1. B1-SrO/B1-BaO (110) superlattice, 2 and 1 cation planes in turn, stress-free, space group Immm, pseudocubic axes a ≤ b: PBEsol (remark: the same calculation in r2SCAN+rVV10 missed its lab check) soft-mode frequency along a 71 cm-1, soft-mode frequency along b 71 cm-1, soft-mode frequency along c 129 cm-1, soft-mode share of the ionic permittivity along a 0.29, soft-mode share of the ionic permittivity along b 0.29, soft-mode share of the ionic permittivity along c 0.89
2. initially unpassivated GaN(10-10) with fluorine adsorbed to an areal density of 12.2 atoms/nm², removal of one surface atom as GaF3(g), 0.99 nm² supercell: HSE06//r2SCAN+rVV10 (remark: not checked against measurements; a rebuilt layer, which a real surface needn't reach; an upper bound) removal energy (at the easiest site found, with any ligands taken from the surface) 3.44 eV
3. gas-phase reaction HfCl4 + SiH3OH → Hf(OSiH3)Cl3 + HCl, second reactant: a molecular model of a lone silanol, in its smallest model; surface modeled: silica: transition-state theory with Eckart tunneling on PW6B95-D3(BJ)//ωB97X-D3(BJ) (remark: not checked against measurements) log10 of the rate constant in cm³ molecule⁻¹ s⁻¹ (100 °C, high-pressure limit) -14.1, log10 of the rate constant in cm³ molecule⁻¹ s⁻¹ (200 °C, high-pressure limit) -14.2, log10 of the rate constant in cm³ molecule⁻¹ s⁻¹ (300 °C, high-pressure limit) -14.1, log10 of the rate constant in cm³ molecule⁻¹ s⁻¹ (400 °C, high-pressure limit) -14.1
4. dehydrated amorphous SiO2 with 1.4 free OH groups per nm² and strained, exposed Si atoms, tricarbonyl(trimethylenemethane)ruthenium adsorbed on a full inhibitor layer of aniline (bound by aniline → C6H6N* + H*; 1.4 per nm²), less one molecule per cell,, surface cell area 1.45 nm²: transition-state theory on ωB97M-V//r2SCAN+rVV10 (remark: not checked against measurements; one patch of a glass that a learned potential made; the slab has a lower form; with estimated vibrations) Arrhenius activation energy of molecular desorption (250 °C) 0.60 eV, log10 of the rate constant of molecular desorption in s⁻¹ (150 °C) 10.4, log10 of the rate constant of molecular desorption in s⁻¹ (250 °C) 11.8, log10 of the rate constant of molecular desorption in s⁻¹ (350 °C) 12.7
5. the reaction Rh(acac)(CO)2(g) + 49/4 O3(g) → Rh(s) + 7 CO2(g) + 5/4 H2(g) + 49/4 O2(g) + 9/4 H2O(g), acac: acetylacetonate: CCSD(T) with measured sublimation enthalpies reaction enthalpy at 298 K -45.77 eV
6. dissociative electron ionisation of an isolated Fe(CO)5 molecule into Fe(CO)4⁺, neutral CO and 2 outgoing electrons: B2GP-PLYP-D3(BJ)//ωB97X-D3(BJ) (remark: this method's mean absolute error is over its lab check's limit; the double hybrid and the other functionals disagree; a ground state's spin is unsure) thermochemical threshold energy at 0 K 10.93 eV
7. bare Ru(0001) slab, surface Ru atom (bonded to 9 Ru, and to Al of the adsorbate; level with the adsorbate-free surface's top heavy atom; one of 2 alike) beside reacted AlMeCl2 (split into CH3AlCl (on Ru) and Cl (on Ru)), adsorbate coverage of 0.99 per nm²: RPBE ΔSCF on r2SCAN+rVV10 geometries (remark: its lab check passed, but had no case like this; other products may be lower) core-level Ru 3d5/2 binding energy (from the Fermi level, calibrated to one measured line) 279.48 eV, core-level Ru 3d5/2 binding-energy shift (relative to the substrate's own line) -0.52 eV
8. gas-phase protolysis Ru(C2H5)Cp(CO)2 + HI → Ru(C2H5)I(CO)2 + CpH: ωB97X-D3(BJ) activation entropy at 298 K and 1 bar (from separated reactants, singlet path) -147.9 J/(mol K), zero-point contribution to the activation enthalpy (from separated reactants, singlet path) 1.2 kJ/mol
9. interstitial Mo in organosilicate glass (SiCOH), CH3/Si = 1/3, net charge 0, mean of per-cell minimum-energy sites: r2SCAN (remark: this method missed its lab check; the glass is a bond-switching model) distance from Mo to its nearest atom 1.72 Å
10. the reaction CH3CHCHC(CH3)O* → CH3CCHC(CH3)O* + H* on Al-terminated θ-CuAl2(001): rev-vdW-DF2 (remark: this method missed its lab check) activation barrier from the adsorbed reactant 1.14 eV, energy of the transition state relative to the gas-phase reactant -1.23 eV
11. aluminium nitride, W dopant on an Al site (W_{Al}), 1 × 10^20 defects per cm^3, each with charge +1 and 2 unpaired electrons, no phonon scattering by free carriers: PBEsol (partly with r2SCAN force constants) + T-matrix and Boltzmann transport (remark: the same calculation in r2SCAN missed its lab check on dopants that give free carriers; the defect's scattering is probably a little low; leaves out scattering by the defect's spin or reorientation) mean phonon-defect scattering rate (2 THz) 27 ns⁻¹, mean phonon-defect scattering rate (3 THz) 230 ns⁻¹, mean phonon-defect scattering rate (4 THz) 280 ns⁻¹, mean phonon-defect scattering rate (6 THz) 88 ns⁻¹, mean phonon-defect scattering rate (8 THz) 100 ns⁻¹, mean phonon-defect scattering rate (12 THz) 97 ns⁻¹
12. L12 LuPt3 [Pm-3m], at the r2SCAN equilibrium geometry: r2SCAN mean Fermi velocity 5.33 ×10⁵ m/s